initially bare monoclinic HfO2(-111), after replacing 0.8 O per nm² by S, 1.31 nm² cell by HSE06//r²SCAN+rVV10 -> vacuum-level shift ΔE_vac from the unmodified surface, with the slab-interior potential as reference 0.26 eV
initially clean Si(100)-p(2×2) with buckled dimers after adsorption of 1.7 Br atoms per nm², 1.18 nm² slab cell by rev-vdW-DF2//r²SCAN+rVV10 (remark: r2SCAN+rVV10 missed its lab check on level shifts) -> vacuum-level shift ΔE_vac from the unmodified surface, with the slab-interior potential as reference 0.21 eV